We ran HSE (33% exact exchange) with PBEsol spin-orbit shift on a crystal of CuI grown at anion share 0.86 and a temperature of 280 °C, with lithium doping of 10^15.1 per cm³ and found that its acceptor level is 0.150 eV.
When a crystal of GeO2 with aluminum doping of 10^17.5 per cm³, thermally annealed at 750 °C following 800 °C growth at anion share 1 under hydrogen at 10^0 bar is calculated with HSE with 33% exact exchange (remark: hydrogen from H2 or its compound with the anion, whichever gives it the lower chemical potential), the acceptor level is 0.692 eV.
When 950 °C-grown GaN + 15% AlN alloy (anion share 1, Mg dopant at 10^16.2 atoms/cm³) is calculated with VASP (PBEsol), the acceptor level is 0.223 eV.
We ran VASP (PBEsol with hybrid band edges) on CuScO2, doped with 10^17.6 cm⁻³ Ca, grown at 1100 °C with anion share 1 and copper share 1 and found that its acceptor level is 0.256 eV.
When CuGaS2 containing 10^18 Zn atoms/cm³, grown at 400 °C, anion richness 1 (0 = anion-poor, 1 = anion-rich) and copper share 1 is calculated with VASP (PBEsol), the acceptor level is 0.0851 eV and the supersaturation is -0.360 eV.
We ran our DFT code (r2SCAN) on a crystal of GaP grown at anion share 0.4 and a temperature of 1000 °C, with tin doping of 10^16.7 per cm³ and found that its acceptor level is 0.282 eV, its log10 of the compensating charge per cm³ is 16.69 and its supersaturation is -0.543 eV.
When a crystal of Cu2O with sodium doping of 10^19.9 per cm³, thermally annealed at 600 °C following 875 °C growth at anion share 0.6 under hydrogen at 10^−2 bar is calculated with our DFT code (r2SCAN) (remark: hydrogen from H2 or its compound with the anion, whichever gives it the lower chemical potential), the acceptor level is 0.145 eV and the log10 of the compensating charge per cm³ is 16.07.
We ran VASP (PBEsol with hybrid band edges) on cubic AlN, doped with 10^15.7 cm⁻³ Mg and 10^19 cm⁻³ In, grown at 900 °C with anion share 1 and 10^0 bar of hydrogen, annealed at 600 °C (remark: hydrogen from H2 or its compound with the anion, whichever gives it the lower chemical potential) and found that its acceptor level is 0.444 eV.